Calculated properties

compound & system & method & density of states within about 0.2 eV of the Fermi energy [states/eV per atom] \\
\hline
MoP & (10-10) film, about 14 Å thick, with As for the outermost P & BLYP & 0.516 \\